DFT results

Within r²SCAN, ZnSrB2O5 (C2) is found to have a density of 3.98 g/cc, an energy relative to competing phases of 18 meV atom⁻¹ and a cohesive energy (E_coh) of 5.90 eV/atom.
Within isotropic Eliashberg theory in r2SCAN, Y4CdIn3 (P4/mmm) is found to have an isotropic Eliashberg T_c of 0.0 K.
anti-rutile dititanium nitride was studied in HSE06, intrinsic part, bands filled at 300 K, where its spin-Hall conductivity (SHC) at the HSE06 level equals -110 ħ/e S/cm and its SHC for spin along the spin-current direction (HSE06) equals 27 ħ/e S/cm.
Within r²SCAN, the (001) facet of Ni4Re3 (I4/mmm) (without spin polarization) is found to have a γ_surf of 2.46 J m⁻².
Within r²SCAN, Si2BP (P2221) is found to have a magnetic moment per atom of 0.00 μB/atom.
Within r²SCAN, La4Zn3Bi8 (I-42m) is found to have a magnetic moment per atom of 0.00 μB/atom.
Nb2Mg2O7 (C2/m) was studied in r²SCAN, where its average volume per atom equals 13.5 Å³ per atom.
HgAu2SiTeSe3 (Cm) was studied in HSE06, where its theoretical E_gap equals 0.53 eV.